We ran PET-OMAD-S (machine-learned potential) on Cd2Zn2Se3Te (space group R3m) and found that its atomic volume is 26.7 Å³/atom.